Computed values

SrCa(O2)2 in C2/m; DFT (r2SCAN); ΔE_f: -2.08 eV atom⁻¹